Calculated properties

formula, space group, case, method, remark, result
the aqueous oxidation of the Ge-Si bond of Ge(OH)3-SiH3 (a cluster model of SiGe) by H2O2 with HF, -, "3 further explicit waters, etchant at 1 mol/L, its parts already together, multistep oxidation", r2SCAN-D4/SMD//B3LYP-D4, "this method missed its lab check; no saddle was found, so a constrained structure stands in for it", "Gibbs energy of the second transition state relative to the separated reactants (Ge-Si breaks, 25 °C) 26.5 kJ/mol"
β-gallium(III) oxide, C2/m, "interstitial As atom, charge state +5, free-carrier scattering neglected, defect concentration 1 × 10²⁰ cm⁻³", PBEsol (partly with r2SCAN force constants) + T-matrix and Boltzmann transport, the same calculation in r2SCAN missed its lab check on dopants that give free carriers; the defect's scattering is probably a little low, mean phonon-defect scattering rate (1.5 THz) 31 ns⁻¹; mean phonon-defect scattering rate (2 THz) 240 ns⁻¹; mean phonon-defect scattering rate (3 THz) 220 ns⁻¹; mean phonon-defect scattering rate (4 THz) 250 ns⁻¹; mean phonon-defect scattering rate (6 THz) 330 ns⁻¹
InAlP2, P-4m2, Ir-on-Al substitution, r2SCAN with HSE06 band edges, "spin-orbit coupling matters here, and is left out; less sure for a partly filled d or f shell; a lower state may be missing", transition level above valence band (+1/0) 0.74 eV; transition level below conduction band (+1/0) 1.53 eV; transition level above valence band (0/-1) 1.32 eV; transition level below conduction band (0/-1) 0.95 eV
Ru, P63/mmc, "Mn-O pair (Mn on Ru's site and interstitial O), 96-site supercell, 2.81 Å apart, sharing 3 host neighbours, O beside 4 Ru", r2SCAN meta-GGA, the functionals find different magnetic states, magnetic moment of Mn 3.27 μB; magnetic moment of O 0.00 μB
"GaN (wurtzite), Mg content 8.33% and Sn content 8.33% of cation sites", -, "0 GPa, one Ga40Mg4Sn4N48 quasirandom supercell, spatially uniform +P to −P switching through P6_3/mmc", DFT-LDA, the same calculation in r2SCAN+rVV10 missed its lab check; real films switch at far lower fields, intrinsic coercive field from the path's steepest slope (forward) 35.7 MV/cm; intrinsic coercive field from the path's steepest slope (backward) 34.5 MV/cm
Cp/Al-terminated Ni2Al3(10-11), -, cell cross-section 1.21 nm^2, RPBE//rev-vdW-DF2, not checked against measurements, "mean formation energy per adsorbate (0.8 per nm², against CH4(g) and H2(g)) 5.74 eV; mean formation energy per adsorbate (1.7 per nm², against CH4(g) and H2(g)) 5.90 eV; mean formation energy per adsorbate (2.5 per nm², against CH4(g) and H2(g)) 6.10 eV; mean formation energy per adsorbate (3.3 per nm², against CH4(g) and H2(g)) 6.44 eV; mean formation energy per adsorbate (4.1 per nm², against CH4(g) and H2(g)) 6.76 eV; mean formation energy per adsorbate (5.0 per nm², against CH4(g) and H2(g)) 7.23 eV"
(10-10) face of GaN whose topmost Ga atoms each carry one NH2 and whose topmost N atoms each carry one H, -, "band of the wag of NH2 bonded to Ga (mixed with the rock of NH2 bonded to Ga; the higher in wavenumber of 2 such; one mode per cell) at the reacting site after the step N-H* + HfCl4 → N-HfCl3* + HCl, supercell cross-section 1.0 nm²", GGA-PBEsol, not checked against measurements; the product may have lower forms, "infrared intensity (per cell, field normal to the surface) 1.8 km/mol"
cleavage of the Ti–O bond by aqueous F⁻ in the Ti(OH)3-OTi(OH)3 cluster model of TiO2, -, "explicit solvation by 3 further H2O, 1 mol dm⁻³ etchant, mechanism in which the metal first coordinates the new ligand", LC-ωPBE-D3(BJ)/SMD//B3LYP-D4, "this method missed its lab check; includes the metal's uptake of water; the metal may hold too few waters; forms with a further bridge, which can be much lower, were left out", "Gibbs energy of the first transition state relative to the separated reactants (Ti-F forms, 25 °C) 24.2 kJ/mol; Gibbs energy of the product complex relative to the separated reactants (25 °C) 14.4 kJ/mol"
monoclinic ZrO2, P21/c, "Ca on Zr's site next to Ta on Zr's site, charge 0, spin 1/2, about C1 symmetry, nucleus: Zr with 7 O at 2.07 to 2.22 Å, 2.22 Å from the atom with the most spin", HSE06 hybrid DFT, this charge is never the stable one, quadrupole coupling eQVzz/h of ⁹¹Zr -29.8 MHz; field-gradient asymmetry η 0.43; net spin on the atom (in its Voronoi cell) -0.014 electrons; net s spin on the atom (in its PAW sphere) -0.003 electrons; net p spin on the atom (in its PAW sphere) -0.001 electrons; net d spin on the atom (in its PAW sphere) -0.010 electrons
a-InGaZnO (In:Ga:Zn = 1:1:2), -, "O atom (bonded to 2 Ga and 1 Zn; 3.11 Å from the defect) at interstitial H (charge -1; as H on metal; nearest metals Zn at 1.6 Å, Ga at 1.7 Å, Ga at 3.5 Å, In at 3.5 Å and In at 3.6 Å)", LAK on r2SCAN geometries, such values missed their lab check; a learned potential made the glass; usually not the lowest form at this charge, quadrupole coupling C_Q of ¹⁷O 5.00 MHz
diamond cubic Si, Fd-3m, "Pt on Si's site next to Sb on Si's site, charge +1, atom: Si with 1 Pt at 2.34 Å and 3 Si at 2.35 to 2.38 Å, 2.3 Å from the defect", r2SCAN ΔSCF, "such values missed their lab check; one k-point can split like atoms by about 0.3 eV; the frozen core may make Si's shifts 10 to 20% too large; less sure, as charge may have moved towards the hole", core-level Si 2p binding-energy shift (relative to the perfect crystal) 0.46 eV; final-state (screening) part of the Si 2p shift (relative to the perfect crystal) -0.17 eV
reaction Al(CH3)3* → Al(CH3)2* + CH3* on Al-terminated RuAl(100) precovered with 2.5 Me-amd per nm², -, "1.61 nm² cell, Me-amd: N,N'-dimethylacetamidinate", harmonic transition-state theory on rev-vdW-DF2, "this method missed its lab check on clean surfaces' barriers; the layer rearranges into a higher form than its reference, and a lower one may exist", "log10 of the forward rate constant in s⁻¹ (200 °C) 3.3; log10 of the forward rate constant in s⁻¹ (300 °C) 5.0; log10 of the forward rate constant in s⁻¹ (400 °C) 6.2; log10 of the backward rate constant in s⁻¹ (300 °C, per site at unit coverages) 5.6"
wurtzite AlN, P63mc, "Pd on Al's site, charge 0, spin 3/2, about C3v symmetry, nucleus: Al with 4 N at 1.86 to 1.90 Å, 3.14 Å from the atom with the most spin, mean of 6 alike", HSE06 hybrid DFT, the isotropic part lacks core polarization, isotropic ²⁷Al hyperfine coupling a -1.19 MHz; axial ²⁷Al hyperfine coupling b (A∥ = a + 2b) 0.42 MHz
aqueous cleavage of the Si-As bond of SiH2(OH)-AsH2 (a cluster model of arsenic-doped silicon) by water (helped by NH3), -, "with 3 extra explicit water molecules and 1 M etchant, via an associative route other than the lowest route identified", PBE0-D3(BJ)/SMD//B3LYP-D4, this method missed its lab check, Gibbs energy barrier at 25 °C (largest rise from the reactants or any minimum reached first) 53.9 kJ/mol
gaseous Mo(NCMe)2, -, name: bis(acetonitrile)molybdenum, binary-encounter-Bethe (BEB) theory on Hartree-Fock orbitals with an ωB97M-V threshold, not checked against measurements, peak total electron-impact ionization cross section 17.4 Å²; electron energy at the peak of the ionization cross section 76 eV
amorphous Ga-Zn mixed oxide with a molar Ga-to-Zn ratio of 2:1, -, "O atom (bonded to 2 Ga and 1 Zn; to 3 Ga and 1 Zn without the defect; 2.59 Å from the defect) at an O vacancy holding two H (charge +2; as one H on metal and a hydroxyl; the missing O was bonded to 2 Ga and 1 Zn; nearest metals Ga at 1.7 Å, Zn at 2.0 Å, Ga at 2.5 Å, Zn at 2.9 Å and Ga at 3.1 Å)", r2SCAN meta-GGA, "not checked against measurements; a learned potential made the glass; includes a lasting rearrangement of the glass; without the cell's charged background, about 0.2 eV higher per unit of positive charge; with the core hole its sign may differ", initial-state O 1s binding-energy shift (relative to its element's mean in the defect-free film) 0.02 eV; initial-state O 1s binding-energy shift (relative to the same atom without the defect) -0.40 eV